Computed values

Task: estimate the GGA-PBE result for Rb$_2$NiTe$_2$ (Immm) (+3% shear strain between [100] and [010]).
Answer: ⟨d$_{NN}$⟩ 3.007 Å, minimum first-shell distance around Rb 3.688 Å and maximum distance from Rb to its first-shell neighbors 4.726 Å

Q: What does GGA-PBEsol give for Si$_5$GeN$_8$ (Pm) (+3% uniaxial strain along [100], other dimensions held)?
A: The ⟨d$_{NN}$⟩ is 1.762 Å, the minimum first-shell distance around N is 1.735 Å and the maximum distance from N to its first-shell neighbors is 1.867 Å.

Task: estimate the GGA-PBEsol result for AuPd2 (P-3m1) (on the lattice of AuAg2).
Answer: ⟨d$_{NN}$⟩ 2.833 Å and avg. NN distance at the Pd site (12 neighbors) 2.865 Å

Q: What does GGA-PBEsol give for TiWRuCu (P4mm) (on the lattice of TiWAgCu)?
A: The ⟨d$_{NN}$⟩ is 2.637 Å and the avg. NN distance at the Ru site (14 neighbors) is 2.857 Å.

Task: estimate the GGA-PBE result for a two-dimensional (2D) nanosheet of MoReS$_4$ (-1.6% biaxial strain in its plane).
Answer: ⟨d$_{NN}$⟩ 2.394 Å, geometric thickness (center to center of the outermost atoms) 3.327 Å, minimum first-shell distance around Mo 2.407 Å and maximum distance from Mo to its first-shell neighbors 2.454 Å

Task: estimate the GGA-PBEsol result for chalcopyrite AgGaSe$_2$ (+4.5% biaxial strain in the (001) plane, other dimensions held).
Answer: ⟨d$_{NN}$⟩ 2.547 Å, minimum first-shell distance around Ag 2.702 Å and maximum distance from Ag to its first-shell neighbors 2.702 Å

Task: estimate the GGA-PBEsol result for CsCuO$_2$ (Cmcm) (+1.5% biaxial strain in the (001) plane, other dimensions held).
Answer: ⟨d$_{NN}$⟩ 2.108 Å, minimum first-shell distance around O 1.829 Å and maximum distance from O to its first-shell neighbors 1.829 Å

Q: What does GGA-PBEsol give for BaSrIn$_2$As$_2$ (Pm) (on the lattice of BaSrAl2As2)?
A: The ⟨d$_{NN}$⟩ is 2.788 Å and the avg. NN distance at the In site (3 neighbors) is 2.706 Å.

Q: What does GGA-PBEsol give for a two-dimensional (2D) nanosheet of Mn$_2$VSbSe$_5$?
A: The ⟨d$_{NN}$⟩ is 2.620 Å, the geometric thickness (center to center of the outermost atoms) is 12.49 Å, the a is 3.770 Å and the mean first-shell distance at the Se site is 2.686 Å.

Q: What does GGA-PBEsol give for In$_5$N$_2$As$_3$ (C2) (-1.5% biaxial strain in the (001) plane, other dimensions held)?
A: The ⟨d$_{NN}$⟩ is 2.296 Å, the minimum first-shell distance around As is 2.584 Å and the maximum distance from As to its first-shell neighbors is 2.620 Å.

Q: What does GGA-PBEsol give for KVS$_2$ (R3m) (on the lattice of KVSe2)?
A: The ⟨d$_{NN}$⟩ is 2.694 Å and the avg. NN distance at the S site (3 neighbors) is 2.517 Å.

Task: estimate the GGA-PBEsol result for AlIn5As6 (Cm) (-3% uniaxial strain along [010], other dimensions held).
Answer: ⟨d$_{NN}$⟩ 2.532 Å, minimum first-shell distance around As 2.444 Å and maximum distance from As to its first-shell neighbors 2.623 Å

Task: estimate the GGA-PBE result for Cd$_5$HgS$_2$Se$_4$ (P3m1) (+2.4% biaxial strain in the (0001) plane, other dimensions held).
Answer: ⟨d$_{NN}$⟩ 2.670 Å, minimum first-shell distance around Hg 2.677 Å and maximum distance from Hg to its first-shell neighbors 2.748 Å

Task: estimate the GGA-PBE result for HfWO$_5$ (Pm) (+2.25% uniaxial strain along [100], other dimensions held).
Answer: ⟨d$_{NN}$⟩ 1.906 Å, minimum first-shell distance around Hf 1.972 Å and maximum distance from Hf to its first-shell neighbors 2.244 Å

Q: What does GGA-PBEsol give for Pd$_2$Si (Fm$\bar{3}$m) (+1.5% biaxial strain in the (001) plane, other dimensions held)?
A: The ⟨d$_{NN}$⟩ is 2.475 Å, the minimum first-shell distance around Pd is 2.475 Å and the maximum distance from Pd to its first-shell neighbors is 2.475 Å.

Q: What does GGA-PBEsol give for MnAuNiIn (F-43m) (+3.38% shear strain between [110] and [001])?
A: The ⟨d$_{NN}$⟩ is 2.649 Å, the minimum first-shell distance around In is 2.684 Å and the maximum distance from In to its first-shell neighbors is 2.727 Å.

Q: What does GGA-PBEsol give for In$_4$Al$_2$N$_5$P (Cm) (+3.6% biaxial strain in the (001) plane, other dimensions held)?
A: The ⟨d$_{NN}$⟩ is 2.117 Å, the minimum first-shell distance around In is 2.156 Å and the maximum distance from In to its first-shell neighbors is 2.471 Å.

Task: estimate the PBE+D3(BJ) result for WReS2Te2 (P-6m2) (on the lattice of VReS2Te2).
Answer: ⟨d$_{NN}$⟩ 2.555 Å and avg. NN distance at the W site (6 neighbors) 2.421 Å

Q: What does GGA-PBE give for HfNb$_5$Ti$_4$Si$_6$ (Amm2) (on the lattice of HfZr5Ti4Si6)?
A: The ⟨d$_{NN}$⟩ is 2.676 Å and the avg. NN distance at the Nb site (15 neighbors) is 3.127 Å.

Task: estimate the GGA-PBEsol result for Mo$_5$Cr$_2$ (Fmmm) (+2% biaxial strain in the (001) plane, other dimensions held).
Answer: ⟨d$_{NN}$⟩ 2.614 Å, minimum first-shell distance around Cr 2.572 Å and maximum distance from Cr to its first-shell neighbors 3.134 Å

Q: What does GGA-PBE give for a sheet of Ge2SSe (+2% biaxial strain in its plane)?
A: The ⟨d$_{NN}$⟩ is 2.470 Å, the geometric thickness (center to center of the outermost atoms) is 2.612 Å, the minimum first-shell distance around Se is 2.545 Å and the maximum distance from Se to its first-shell neighbors is 2.643 Å.

Q: What does PBE+D3(BJ) give for WHfS$_4$ (P$\bar{6}$m2) (on the lattice of WMoS4)?
A: The ⟨d$_{NN}$⟩ is 2.435 Å and the avg. NN distance at the Hf site (6 neighbors) is 2.466 Å.

Task: estimate the GGA-PBEsol result for In2ScAlO6 (P4/mmm) (on the lattice of Bi2ScAlO6).
Answer: ⟨d$_{NN}$⟩ 2.049 Å and avg. NN distance at the In site (12 neighbors) 2.757 Å

Task: estimate the GGA-PBEsol result for PdCo$_2$Ni (P2$_1$/m) (+2% biaxial strain in the (100) plane, other dimensions held).
Answer: ⟨d$_{NN}$⟩ 2.465 Å, minimum first-shell distance around Ni 2.511 Å and maximum distance from Ni to its first-shell neighbors 2.719 Å

Task: estimate the PBE+D3(BJ) result for MgSnO$_2$ (P4mm) (on the lattice of CdSnO2).
Answer: ⟨d$_{NN}$⟩ 2.076 Å and avg. NN distance at the Mg site (4 neighbors) 2.024 Å

Task: estimate the r²SCAN result for Pt$_3$Pd$_5$Si$_8$ (Pm) (+3.6% shear strain between [001] and [010]).
Answer: ⟨d$_{NN}$⟩ 2.425 Å, minimum first-shell distance around Si 2.414 Å and maximum distance from Si to its first-shell neighbors 2.901 Å

Task: estimate the GGA-PBE result for Zn$_2$Si$_2$S$_3$Te$_3$ (C2/m) (+1.5% shear strain between [001] and [010]).
Answer: ⟨d$_{NN}$⟩ 2.438 Å, minimum first-shell distance around S 2.202 Å and maximum distance from S to its first-shell neighbors 2.720 Å

Q: What does r²SCAN give for Sr$_2$N (R$\bar{3}$m) (on the lattice of Ca2N)?
A: The ⟨d$_{NN}$⟩ is 2.496 Å and the avg. NN distance at the Sr site (3 neighbors) is 2.496 Å.

Task: estimate the GGA-PBEsol result for TiTaAl$_2$ (Amm2) (+2% biaxial strain in the (010) plane, other dimensions held).
Answer: ⟨d$_{NN}$⟩ 2.797 Å, minimum first-shell distance around Al 2.791 Å and maximum distance from Al to its first-shell neighbors 2.921 Å

Task: estimate the GGA-PBEsol result for SnSi11 (Cm) (+3% biaxial strain in the (001) plane, other dimensions held).
Answer: ⟨d$_{NN}$⟩ 2.406 Å, minimum first-shell distance around Sn 2.541 Å and maximum distance from Sn to its first-shell neighbors 2.605 Å

Q: What does GGA-PBEsol give for wurtzite BeO (P63mc) (+3% uniaxial strain along [0001], other dimensions held)?
A: The ⟨d$_{NN}$⟩ is 1.654 Å, the minimum first-shell distance around Be is 1.654 Å and the maximum distance from Be to its first-shell neighbors is 1.694 Å.

Q: What does GGA-PBE give for Cu$_2$GePAs (P4mm) (on the lattice of Cu2PbPAs)?
A: The ⟨d$_{NN}$⟩ is 2.548 Å and the avg. NN distance at the Ge site (5 neighbors) is 2.825 Å.